Pd2Au3In2 [C2/m], (001) surface, 13.2 Å film by vdW-DF-C09 (remark: doubtful: it includes the strain energy of another functional's geometry) => surface energy 1.49 J/m2
lithium niobate-type magnesium metatitanate, copper atom occupying a magnesium lattice site (Cu_Mg), substituted fraction x = 1/8 by HSE06 => calculated gap between filled and empty levels 3.403 eV, net spin moment of the cell 1 μB, largest spin moment on one atom 0.759 μB
orthorhombic SrLaCo intermetallic [Cmcm], (1 0 0) surface, 3.9 Å slab by PBEsol (remark: doubtful: a label or description may not fit the structure that was computed) => surface energy 0.66 J/m2
tetragonal WRu3CoSi5 (tungsten ruthenium cobalt silicide) [P4mm] by r2SCAN => density of states within about 0.2 eV of the Fermi level 0.455 states/eV per atom
rhombohedral rubidium calcium trichloride [R3c] by HSE06 => volume 30.9 Å³/atom
orthorhombic Zn3SSeTe [Imm2], (1 0 0) surface, 8.1 Å slab by rVV10 (remark: doubtful: it includes the strain energy of another functional's geometry) => surface energy 0.45 J/m2
tetragonal actinium oxybromide [P4/nmm] by LDA => calculated widest gap near the Fermi level 3.899 eV, calculated gap between filled and empty levels 3.899 eV
Cs3AuGe4 [Pmmn], (100) surface, 7.1 Å film by PBEsol => ionization energy 2.42 eV
InGa2Al4P7 [Imm2], neutral P vacancy (site 3 of 7), 28-atom cell by HSE06 => calculated widest gap near the Fermi level 1.117 eV, calculated gap between filled and empty levels 0.000 eV
trigonal ScZr3Zn8 intermetallic [P3m1] by PBEsol => density of states within about 0.4 eV of the Fermi level 0.938 states/eV per atom
orthorhombic SnW2MoS8 (tin tungsten molybdenum sulfide) [Pmm2], indium atom occupying a tungsten lattice site (In_W) (site 1 of 2), substituted fraction x = 1/4 by LDA (remark: doubtful: it includes the strain energy of another functional's geometry) => substitution energy 4.10 eV
rhombohedral Ag2ZrCl6 (silver zirconium chloride) [R-3], (0001) surface, 11.7 Å slab by HSE12s => ionization energy 8.33 eV
CaCuSn [Pnma], neutral Sn-on-Ca antisite, 24-atom cell by HSE06 => density of states within about 0.4 eV of the Fermi level 0.363 states/eV per atom
Rb2KPdF6 [I4/m], neutral Rb vacancy, 30-atom cell, from the pure elements by r2SCAN-L (remark: doubtful: it includes the strain energy of another functional's geometry) => defect formation energy 3.84 eV
rhombohedral Au2AgZn4 intermetallic [R-3m], (0001) surface, 13.8 Å slab by r2SCAN+SOC (remark: doubtful: it includes the strain energy of another functional's geometry) => surface energy 0.94 J/m2
monoclinic Sr2Mn2SnO8 (strontium manganese tin oxide) [C2/m], (1 1 0) surface, 10.4 Å slab by PBEsol => largest spin moment on one atom 2.495 μB
tetragonal SrAg2GeSi [I4mm], aluminum atom occupying a silicon lattice site (Al_Si), substituted fraction x = 1/5 by r2SCAN => lattice constant a 4.444 Å, lattice constant c 10.63 Å, mean distance from the doped site to its 5 nearest neighbours 2.599 Å, change in volume per atom 0.914 %
Al2Ga4N2P3As [P1] by PET-OMat-S+D3(BJ) (machine-learned potential) => longitudinal speed of sound in a polycrystal 6.320 km/s, transverse speed of sound in a polycrystal 3.577 km/s, elastic Debye temperature 459.3 K
cubic TiCrIrZn intermetallic [F-43m], (1 1 0) surface, 4.3 Å slab by PBEsol => net moment 0.81 μB/atom
cubic IrRhCuSi (iridium rhodium copper silicide) [F-43m], neutral antisite copper on the rhodium sublattice (Cu_Rh), 32-atom host supercell, chemical potentials taken from the elemental phases by SCAN+rVV10 (remark: doubtful: it includes the strain energy of another functional's geometry) => defect formation energy 0.95 eV
tetragonal Y2RuNi intermetallic [P4/mmm], lanthanum atom occupying an yttrium lattice site (La_Y), substituted fraction x = 1/16 by r2SCAN => lattice constant a 3.407 Å, lattice constant c 6.727 Å, mean distance from the doped site to its 8 nearest neighbours 2.966 Å, change in volume per atom 0.860 %
hexagonal Fe3In intermetallic [P63/mmc] by r2SCAN => lattice constant a 5.496 Å, lattice constant c 4.320 Å
hexagonal Ti2Cr2AlC3 (titanium chromium aluminum carbide) [P63/mmc] by AM05 => density of states within about 0.4 eV of the Fermi level 0.582 states/eV per atom, spin polarisation near the Fermi level 20.88 %, largest spin moment on one atom 1.107 μB
Co2Pt3Ni4 [C2/m], (100) surface, 10.4 Å film by PBEsol+DMFT => largest lasting moment of a d shell in the paramagnet 1.842 μB, largest instantaneous moment of a d shell 1.983 μB